Calculated properties

r2SCAN+rVV10 gives Sr2Pd2Bi (C2/c) a volume of 25.6 Å³/atom.
r²SCAN predicts that Y6PdSe2S3 (C2/m) has a volume of 22.6 Å³/atom.
r²SCAN gives Cs2(HF)(HF2)Cl (#42) a volume of 21.3 Å³/atom.
r2SCAN+U gives Tl2CeNpO6 (#225) a volume of 16.3 Å³/atom.
r²SCAN predicts that ordered LaGa0.5Al3.5 (#115) has a volume of 21.2 Å³/atom.
r²SCAN predicts that CaTi2Al20 (#227) has a volume of 16.9 Å³/atom.
r2SCAN+U+rVV10 predicts that Cs2MoI4Cl2 (#2) has a volume of 37.8 Å³/atom.
r²SCAN predicts that WFeP2 (P63/mmc) has a volume of 13.4 Å³/atom.
r²SCAN gives Fe4NiPd3 (#12) a volume of 13.1 Å³/atom.
r2SCAN+rVV10 predicts that SnTe2 (I-42d) has a volume of 37.6 Å³/atom.
r²SCAN gives Zr5Ge2Sb (#140) a volume of 20.6 Å³/atom.
r2SCAN+rVV10 gives K4CdAsP (R3m) a volume of 36.5 Å³/atom.
r2SCAN+rVV10 predicts that Cs3MoSe3 (C2/m) has a volume of 38.3 Å³/atom.
r²SCAN predicts that Rb3CoAg2H9 (#166) has a volume of 14.2 Å³/atom.
r²SCAN gives Sc3Au4Al2 (#12) a volume of 18.5 Å³/atom.
r²SCAN gives Th5AsS4 (#71) a volume of 24.2 Å³/atom.